Computed values

HSE06@PBE gives a (11-20) slab of trigonal AlBN2 (space group No. 156) (thickness t = 7.1 Å) an IP of 5.83 eV.
GGA-PBEsol predicts that the (110) surface of TaNbC2 (space group P4/mmm) (8.9 Å film) has a surface formation energy of 1.77 J/m2.